First-principles data

3-atom Ag nanocluster on β-Si3N4(10-10) whose surface holds 4.5 NH2 and 4.5 NH per nm², no chemical reaction with the support
functional: r2SCAN+rVV10
remark: this method missed its lab check; may include a change of the surface itself
heaped or upright minus flat-lying energy difference: 0.61 eV